Calculated properties

With HSE, we obtain for a Ga vacancy near the Al₂O₃/As-terminated In₀.₅Ga₀.₅As(001) interface (in In₀.₅Ga₀.₅As, 8.4 Å off interface 2, lower face (001) of In₀.₅Ga₀.₅As terminated by As against Al₂O₃, bonded to 4 As) (remark: one site in one model; shallow levels aren't counted; the defect moves or rebonds away from this site) a thermodynamically stable charge state for all Fermi levels in the In₀.₅Ga₀.₅As gap of 1 e.